When a Zn atom (bonded to 4 O; 3.55 Å from the defect) at an O vacancy (charge 0; the missing O was bonded to 2 Ga and 1 Zn; nearest metals Ga at 1.4 Å, Zn at 1.4 Å, Ga at 2.1 Å, Zn at 3.5 Å and Zn at 3.6 Å) in amorphous InGaZnO4 quenched at 3 K/ps is calculated with HSE06 on r²SCAN geometries (remark: such values missed their lab check; a learned potential made the glass), the quadrupole coupling C_Q of ⁶⁷Zn is 27.0 MHz.